DFT results

rev-vdW-DF2//r2SCAN+rVV10 gives a neutral Ge atom on Si's site in clean Si(001)-(2×1) capped with a single atomic layer of Ge (2.36 nm² supercell) (remark: r2SCAN+rVV10 missed its lab check) a second-layer (first subsurface layer) segregation energy, referenced to the ninth layer, negative if favourable of -0.10 eV, an E_seg(9→3), inter-row site, negative = favourable of -0.04 eV, a segregation energy from the ninth to the third atomic layer (under a dimer row), negative if favourable of 0.00 eV, an energy of the atom in the fourth layer between the dimer rows relative to the ninth layer of -0.04 eV, an energy of the atom in the fourth layer under a dimer row relative to the ninth layer of 0.01 eV and a segregation energy to the 6th atomic layer from the 9th (negative = energetically favored) of 0.00 eV.
harmonic transition-state theory on rev-vdW-DF2 gives the reaction cyclo[CH(SiCl)CHCHCHCH]* → cyclo[CH(Si)CHCHCHCH]* + Cl* on Si-terminated MnP-type RhSi(011) (axes b < a < c) (remark: this method missed its lab check on barriers) a log10 of the forward rate constant in s⁻¹ at 200 °C of 10.2, a log10 of the forward rate constant in s⁻¹ at 300 °C of 10.7, a log10 of the forward rate constant in s⁻¹ at 400 °C of 11.0 and a lg(k_rev/s⁻¹) at 300 °C, site-normalised, unit coverages of 11.9.
r²SCAN predicts that an unsupported (0001) film with a thickness of 0.64 nm, made of ruthenium metal (Ru) in P6_3/mmc, hexagonal (3 layers of atoms, upper face decorated with ordered oxygen adatoms at an areal density of 7.9 nm⁻²) has an adsorption height of O relative to the highest film atom of 1.17 Å and a minimum distance between adsorbed O and its nearest Ru neighbor of 1.98 Å.
r²SCAN gives the Sc-rich antiphase boundary on (1 0 0) with displacement vector 1/2[1 -1 0] in L12 Al3Sc an excess volume per area (against the perfect crystal with as many atoms) of 0.27 Å, a shortest Al-Al contact of 2.89 Å, a shortest Al–Sc interatomic distance of 2.85 Å and a shortest Sc-Sc contact of 3.13 Å.
BEEF-vdW on rescaled rev-vdW-DF2 geometries predicts that H_Co in CoSi2(111) (Si-terminated, site depth 3.8 Å) (H sits at the side of the vacancy, whose formation is included) (remark: the same calculation in rev-vdW-DF2 missed its lab check on pure metals; the thin clean slab is slightly more stable with its upper planes slid) has a substitution energy (H taken from gaseous ½ H2, Co returned to ferromagnetic solid Co) of 2.72 eV.
r2SCAN+rVV10 predicts that P42/nmc tetragonal HfO2, In on 6.25% of cation sites, compensating O vacancies on 1.56% of O sites (coherent with the (111) plane of the polar phase at +2% biaxial strain, in its own most stable orientation, one SQS supercell (Hf30In2O63)) (remark: the tetragonal cell is distorted, and is tetragonal only on average) has a cell volume divided by the number of cation sites of 33.75 Å³ and a mean in-plane stress (tensile positive) of 2.7 GPa.
RPBE//rev-vdW-DF2 predicts that the reaction CCHCH2CCCHCHC* → CCHCHCCCH2CC* + H* on Ir(211) (remark: not checked against measurements) has a ΔE_rxn (species adsorbed separately) of -0.49 eV.
r2SCAN-D4//ωB97X-D3(BJ) predicts that the gas-phase dissociative electron attachment e⁻ + CrBr → Cr + Br⁻ (remark: not checked against measurements) has a thermodynamic threshold energy at 0 K of -0.05 eV.
In the lab, GaAs (F-43m) shows a defect level above the valence band of 1.03 eV (for Ni, 202 K, second acceptor, substitutional, ODLTS photoionization) and a defect level below the conduction band of 0.4 eV (for Ni, second acceptor, substitutional, listed for 0 K, DLTS). HISS predicts that a nickel-for-gallium substitution (Ni_Ga) in zinc-blende gallium(III) arsenide (N↑ − N↓ equivalent to 2 μB at q = -1 and 1 μB at q = -2) (remark: this method missed its lab check) has a charge-state transition level (-/2-) referenced to the VBM of 1.41 eV and a charge-state transition level (-/2-) under the CBM of 0.31 eV.
HSE06 predicts that a Si vacancy near the interface of SiO2 on 4H-SiC(11-20) (in 4H-SiC, d = 2.2 Å from interface 2, site CN = 4 (C)) (remark: one site in one model; the defect moves or rebonds away from this site) has a net spin polarization N↑ − N↓ in charge state +1 of 1 Bohr magnetons, a minimum carbon–carbon separation across the vacancy in the +1 charge state of 1.56 Å and a maximum on-site spin moment from Hirshfeld partitioning, on C, charge state +1 of 0.49 Bohr magnetons.
scalar-relativistic CCSD(T) gives an isolated pair of neutral V and Au atoms (lowest electronic state found, classical scattering by the repulsive part of the potential, by centre-of-mass energy) (remark: not checked against measurements; less sure, as one determinant describes the pair poorly) a σ_MT(E = 100 eV) of 4.33 Å², a σ_MT(E = 300 eV) of 2.77 Å², a σ_MT(E = 1000 eV) of 1.58 Å² and a σ_MT(E = 3000 eV) of 0.857 Å².
HSE06 gives an extra Au atom on the Se side of free-standing Janus monolayer WSSe in the 2H phase (remark: such values missed their lab check) a charge-state transition level (+/0) referenced to the VBM of 0.12 eV, a charge-state transition level (+/0) under the CBM of 2.11 eV, a (+1/0) charge transition level relative to the vacuum level of -5.69 eV, a charge-state transition level (0/-) referenced to the VBM of 1.75 eV, a charge-state transition level (0/-) under the CBM of 0.49 eV and a (0/-1) charge transition level relative to the vacuum level of -4.06 eV.
rev-vdW-DF2 predicts that atomic H on the Si-terminated tetragonal WSi2(112) surface (8 H adatoms per cell (9.7 nm⁻²), the most weakly bound one in its preferred site while the rest remain adsorbed) has a H height above the topmost atoms of the clean surface of 0.55 Å, a nearest H–W separation of 1.75 Å, a nearest H–Si separation of 2.06 Å, a nearest-neighbor H–H distance between this atom and the rest of the layer of 2.32 Å and an AIM atomic charge q_H of -0.30 e.
ωB97M-V/SMD//B3LYP-D4 gives the aqueous cleavage of the Ge-H bond of GeH(GeH3)2-H (a cluster model of germanium) by F⁻ with NH4⁺ (direct reaction with 1 M pre-associated etchant without forming an adduct, 3 extra explicit solvent waters) (remark: this method missed its lab check) a relative electronic energy of the pre-reactive complex (separated reactants set to zero) of -29.6 kJ/mol, an electronic energy of the transition state relative to the separated reactants (Ge-F forms, Ge-H breaks and H transfer) of 112.5 kJ/mol and a relative electronic energy of the product complex (separated reactants set to zero) of 13.6 kJ/mol.
DD-RSH-CAM predicts that Au on Zn's site in zinc-blende ZnSe in F-43m (remark: a charge may not be stable; this method missed its lab check on levels) has an emission FWHM at 300 K for electron capture in charge state 0 of 0.27 eV.
r2SCAN+rVV10 predicts that the etch step (*Ge)2(*GeH)SiF + HF(g) + H2O(g) → (*Ge)2SiF2 + *GeH2 + H2O(g) (HF breaking the Si-Ge dimer bond, with H2O as the proton's relay; Ge in place of three of the site's Si neighbours) on (2×1) Si(100) with H on every dimer atom, one each (1.18 nm² supercell) (remark: not checked against measurements) has a total adsorption energy of both molecules before reaction, negative if bound of -0.83 eV, a reaction energy at infinite separation of both reactants and products of -1.45 eV, a reaction energy before product desorption, relative to the separated reactants of -1.68 eV and a desorption energy of the volatile product of 0.23 eV.
ωB97M-V/SMD//B3LYP-D4 predicts that the intermediate in the aqueous cleavage of the Ge-Si bond of GeH3-SiH3 (a cluster model of SiGe) by water (3 further explicit waters, in pure water, direct path with no adduct; at this point: with the bond broken and a new group on the center) has an IAO net charge q(Ge) of the central atom of 0.83 e, an IAO charge q(Si) of the leaving atom of -0.28 e and a WBI of the newly formed Ge–O bond of 0.60.
r2SCAN with semicore states gives a Zn atom (bonded to 4 O at 1.93 to 2.00 Å) (the lower in coupling of 2 such) in amorphous In-Zn oxide (In:Zn = 1:5) (defect-free, quenched sample 2) (remark: such values missed their lab check; a learned potential made the glass) a ⁶⁷Zn NQCC (C_Q) of -8.9 MHz.
r2SCAN+rVV10 gives polar orthorhombic Hf0.5Zr0.5O2 (space group Pca2₁) ((001) film, biaxial strain ε = +2%, one quasi-random cation arrangement in a Hf16Zr16O64 cell) an effective coordination number around Hf of 6.6, an average bond distance of Hf to its bonded neighbors of 2.145 Å, an effective coordination number around Zr of 6.6, an average bond distance of Zr to its bonded neighbors of 2.157 Å, an effective coordination number around O of 3.4 and an average bond distance of O to its bonded neighbors of 2.151 Å.
PBE0-D3(BJ) gives gaseous GeMe3(OMe) a permanent electric dipole moment of 1.57 D, a highest occupied molecular orbital eigenvalue, ε_HOMO of -7.22 eV, a theoretical ΔE_HOMO-LUMO of 6.93 eV, a ZPVE of 397.9 kJ/mol, a molar entropy under standard conditions of pressure, 298 K of 423 J/(mol K) and a harmonic wavenumber of the most intense infrared absorption of 1130 cm-1.
PBE0-D3(BJ)//ωB97X-D3(BJ) predicts that the unimolecular gas-phase decomposition of SnH3(NiPr2) to SnH3 + NiPr2 (remark: not checked against measurements) has a BDE(0 K) of 2.36 eV.
In experiments on Ge (Fd-3m), the defect level below the conduction band is 0.29 eV (for Ag, second acceptor level, substitutional). HSE06 predicts that silver on a lattice site (Ag_Ge) in alpha-germanium (N↑ − N↓ equivalent to 2 μB at q = -1 and 1 μB at q = -2) (remark: the spin is unsure) has a charge-state transition level (-/2-) referenced to the VBM of 0.53 eV and a charge-state transition level (-/2-) under the CBM of 0.26 eV.
r2SCAN with semicore states gives a Zn atom (bonded to 4 O at 1.97 to 2.02 Å) in melt-quenched amorphous InGaZnO4 (quench rate 270 K/ps) (sample 2, generated by quenching, no defect introduced) (remark: such values missed their lab check; a learned potential made the glass) a ⁶⁷Zn NQCC (C_Q) of 14.1 MHz.
r²SCAN gives an interstitial N2 molecule in amorphous Ga-Zn oxide (Ga:Zn = 1:5) (mean over sites beside voids, Fermi level at the conduction band minimum, against N2 gas) (remark: a learned potential made the glass; not checked against measurements; without dispersion) a charged-state formation energy (q = 0) of 0.71 eV.